Computed values

Calculations on orthorhombic HgSnBiAs [I2$_1$2$_1$2$_1$] with LDA yield an atomic volume of 31.5 Å³/atom.
Calculations on rhombohedral LaNiPtGa [R3m] with PBEsol (remark: without LO-TO splitting) yield a highest optical phonon frequency at Γ of 228 cm^-1.
With HSE06+D3(BJ), we obtain for trigonal NbTiMoS$_6$ [P3m1] an atomic volume of 17.4 Å³/atom.
Calculations on tetragonal LiAgGa$_2$Te$_4$ [I-4] (+3.6% uniaxial strain along [110], other dimensions held) with HSE06 yield a lowest Γ-point phonon frequency excluding acoustic modes (imaginary reported as negative) of 40.29 cm^-1.
Calculations on trigonal Hf$_2$SnSe$_6$ [P-3m1] (+1.5% biaxial strain in the (0001) plane, other dimensions held) with r²SCAN+D3(BJ) yield a lowest Γ-point phonon frequency excluding acoustic modes (imaginary reported as negative) of 16.07 cm^-1.
With PBEsol, we obtain for V3Zn6Al2Ga [C2/m] (at 8 GPa) a D(E) averaged from about 0.4 eV below to about 0.4 eV above E$_F$ of 0.371 states/eV per atom.
Calculations on Ti4TaIr3 [I4/mmm] with PBEsol yield a lowest Γ-point phonon frequency excluding acoustic modes (imaginary reported as negative) of 115.2 cm^-1, a basal-plane resistivity due to electron-phonon scattering at 300 K of 28.06 uOhm cm, a phonon-limited electrical resistivity ρ$_c$ at 300 K of 37.04 uOhm cm, an electron-phonon coupling constant λ of 0.248 and an electron mean free path at 300 K of 8.866 nm.
Calculations on tetragonal Na2MgSiTe4 [I-42m, tetragonal] (at the lattice parameters of Na2MgSiSe4) with PBEsol yield a lowest Γ-point phonon frequency excluding acoustic modes (imaginary reported as negative) of 63.06 cm^-1.
With r2SCAN, we obtain for orthorhombic ordered NbAs$_{0.125}$P$_{0.875}$ [Cmm2] a d$_{max}$ from P to its first coordination shell of 2.567 Å.
With PET-MAD-S 1.6+D3(BJ) (machine-learned potential), we obtain for BaSr2CaTe4 [P2/m] a lowest Γ-point phonon frequency excluding acoustic modes (imaginary reported as negative) of 46.24 cm^-1, a direction-averaged lattice contribution to the thermal conductivity at 300 K of 4.628 W/(m K) and a κ$_l$,avg (300 K, no isotope scattering) of 4.690 W/(m K).
Calculations on tetragonal CaNbNO$_2$ [P4mm] with HSE06 yield an atomic volume of 13.7 Å³/atom.
Calculations on tetragonal Co$_5$Al$_4$Ge [P4/mmm] (+1% uniaxial strain along [001], other dimensions held) with MACE-MPA-0 (machine-learned potential) (remark: without LO-TO splitting) yield a highest optical phonon frequency at Γ of 361 cm^-1.
Calculations on hexagonal LaSiAl [P6$_3$/mmc] (on the lattice of LaGaAl) with optPBE-vdW (remark: doubtful) yield a D(E) averaged from about 0.2 eV below to about 0.2 eV above E$_F$ of 0.366 states/eV per atom.
With HISS, we obtain for monoclinic ordered Al$_{0.5}$In$_{0.25}$Ga$_{0.25}$Te$_{0.5}$Se$_{0.25}$S$_{0.25}$ [Cm] a theoretical energy band gap of 2.02 eV.
Calculations on rhombohedral Te$_2$Se [R3m] (+2.4% biaxial strain in the (0001) plane) with r²SCAN+rVV10 yield a strain energy of 8.018 meV atom⁻¹ and an average of the two in-plane principal stresses (tension taken as positive) of 1.690 GPa.
Calculations on rhombohedral Pb$_2$Cd$_3$STe$_4$ [R3m] with rMS-RPBEl yield an atomic volume of 38.4 Å³/atom.
Calculations on orthorhombic PtPd$_2$ [Cmcm] (-3% uniaxial strain along [001]) with r2SCAN yield a lowest Γ-point phonon frequency excluding acoustic modes (imaginary reported as negative) of 92.91 cm^-1.
Calculations on orthorhombic P$_2$S$_3$ [Pnma] with PET-OMat-S+D3(BJ) (machine-learned potential) yield a lowest Γ-point phonon frequency excluding acoustic modes (imaginary reported as negative) of -65.11 cm^-1.
With r2SCAN, we obtain for rhombohedral Cs$_3$Au$_3$P$_2$ [R-3m] (+1.5% uniaxial strain along [11-20]) a theoretical E$_g$^dir of 1.504 eV.
Calculations on MoNb3C2N2 [P4/mmm] with r2SCAN yield an atomic volume of 10.8 Å³/atom.
With DD-r²SCANH, we obtain for rhombohedral MgCN$_2$ [R-3m] (-2% uniaxial strain along [11-20]) a theoretical E$_g$^dir of 7.303 eV.
Calculations on monoclinic KNaYScTe$_4$ [P2/m] with TASK yield a hole effective mass (harmonic mean over directions) of 0.383 m_0.
With r²SCAN+D3(BJ), we obtain for rhombohedral Sr$_3$Bi$_2$S$_4$Te$_2$ [R-3m] a lattice parameter a of 4.258 Å, a c lattice constant of 61.83 Å, a crystallographic density D$_x$ of 5.463 g/cm^3 and a mean nearest-neighbor separation of 3.006 Å.
Calculations on monoclinic AlInGaBSb$_4$ [Pm] with rev-vdW-DF2 yield a theoretical energy band gap of 0.00 eV.